Calculated properties

## ordered SnS1.5Se0.5 in P3m1
rev-vdW-DF2 results
mean density of states in a window of roughly ±0.2 eV centred on EF: 0.401 states/eV per atom

## Zr7Au in P4/mmm
HSE12s results
mean density of states in a window of roughly ±0.2 eV centred on EF: 1.117 states/eV per atom